4H-SiC (P63mc), Ga on Si's site next to Sc on Si's site, in its lowest form at each charge / HSE06 (remark: the pair may not be bound; not checked against measurements) / relaxation volume (charge -2, Fermi level at the valence band top) 14.7 Å³ / relaxation volume (charge -2, Fermi level at the conduction band bottom) 14.0 Å³ / slope of the formation energy with tensile biaxial strain in the (001) plane (charge -2, Fermi level at the valence band top) -379 meV/% / slope of the formation energy with tensile strain under uniaxial stress along [100] (charge -2, Fermi level at the valence band top, minimum over orientations) -152 meV/% / slope of the formation energy with tensile strain under uniaxial stress along [100] (charge -2, Fermi level at the valence band top, maximum over orientations) -149 meV/%
the reaction MoH2Cp2* → MoHCp2* + H* on Mo(321) precovered with 1.8 (Cp) per nm², 1.67 nm² cell / optB88-vdW//rev-vdW-DF2 (remark: the same calculation in rev-vdW-DF2 missed its lab check on clean surfaces' barriers) / energy of the transition state less that on the clean surface, both relative to the gas 1.06 eV
gaseous Rh(C12H15Si)(cod) (C12H15Si has SMILES C[Si](C)(C)[c-]1ccc2ccccc21), from the crystal with space group Pbca, 8 formula units per primitive cell, hypothetical packing copied from the Co analogue / rev-vdW-DF2 / dipole moment 0.87 D / mean Rh-C bond length 2.218 Å
amorphous Ga-Zn oxide (Ga:Zn = 1:5), O atom (bonded to 1 Ga and 2 Zn; 3.18 Å from the defect) at an O vacancy holding two H (charge +2; as one H on metal and a hydroxyl; the missing O was bonded to 4 Zn; nearest metals Zn at 1.9 Å, Zn at 1.9 Å, Zn at 2.3 Å, Zn at 2.9 Å and Zn at 3.1 Å) / r2SCAN (remark: not checked against measurements; a learned potential made the glass; without the cell's charged background, about 0.2 eV higher per unit of positive charge; with the core hole its sign may differ) / initial-state O 1s binding-energy shift (relative to its element's mean in the defect-free film) 0.03 eV / initial-state O 1s binding-energy shift (relative to the same atom without the defect) 0.23 eV
Si(100)-(2×1):H with H–Si–Si–H dimers, adsorbed atomic Cl, coverage 0.85 per nm² / r2SCAN on r2SCAN+rVV10 geometries (remark: a bond of the surface opens) / shift of the vacuum level by the adsorbate (relative to the adsorbate-free surface) 0.16 eV
a (111) superlattice of perovskite CaTiO3 and CaZrO3, 3 and 1 cation planes in turn, stress-free, space group P21/c, pseudocubic axes a ≤ b ≤ c / LDA (remark: not checked against measurements) / lattice constant a 3.805 Å / lattice constant b 3.822 Å / lattice constant c 3.822 Å / volume per formula unit 55.57 Å³ / mean bond angle at the anions that join octahedra 150.4 degrees / largest deviation of a cell angle from 90° 1.5 degrees
beryllium diffusion along the coincidence-site-lattice interface between rhodium (111) and titanium-terminated TiN(111), matched at 16:13 surface cells, rotated by 13.9°, TiN strained by -0.4% and -0.4% / RPBE (remark: the same calculation in r2SCAN missed its lab check; an idealized interface; metastable, as the host can rebuild around the defect) / energy of the pair of substitutional Be and a vacancy on Rh sites above the most stable state of Be there 1.34 eV
polar orthorhombic Hf0.5Zr0.5O2 (space group Pca2_1) with 9.38% of the cations replaced by La and 9.38% by V, stress-free, one quasi-random Hf13Zr13La3V3O64 cell / r2SCAN (remark: not checked against measurements; the polar phase is strongly distorted) / lattice constant a 5.425 Å / lattice constant b 5.082 Å / lattice constant c 5.133 Å
α-cristobalite SiO2 (101) with silanol number α_OH = 4.9 nm⁻² (single silanols), C atom (in C3H9O4Si; bonded to 3 H and Si) of the adsorbed product of the step O-SiHMe(OEt)* + O3 → O-SiMe(OEt)(OOOH)* (earlier: SiHMe(OEt)2 binds at O-H and loses OEt as EtOH), coverage 0.61 per nm² / r2SCAN on r2SCAN+rVV10 geometries (remark: the product may have lower forms) / Bader charge of C (ground state) -0.78 e / Bader charge of C (with the core hole, counting its charge) -1.41 e / adsorbate's gain of Bader electrons with the core hole (which overstates the charge transfer) 0.09
atomic H adsorbed on Al/Rh-terminated RhAl(110) precovered with 3.0 N(CH3)2 per nm², 1.01 nm² cell / rev-vdW-DF2 / net Bader charge on the adsorbate -0.20 e / work function change on adsorption 0.03 eV / highest harmonic wavenumber of the adsorbate 1776 cm-1
chlorine interstitial close to the amorphous HfO2/amorphous In3GaZn2O8 interface, 0.3 Å into the amorphous In3GaZn2O8 from interface 2, bonded to 1 O + 1 Zn at charge +1, bonded to 2 Hf + 1 Zn at charge -1 / r2SCAN (remark: one site in one model; a metastable level in HSE06; the glass itself may hold the carrier; includes a wider rearrangement of the stack; not converged with the cell's size; the same calculation in HSE06 missed its lab check) / transition level above valence band of amorphous In3GaZn2O8 (+1/0) 0.98 eV
wurtzite BeO (P63mc), B on Be's site next to B on Be's site, in its lowest form at each charge / r2SCAN (remark: not checked against measurements) / transition level above valence band (0/-1) 6.65 eV / pressure coefficient of the transition level's height above the valence band (0/-1) 36 meV/GPa / pressure coefficient of the transition level's depth below the conduction band (0/-1) 13 meV/GPa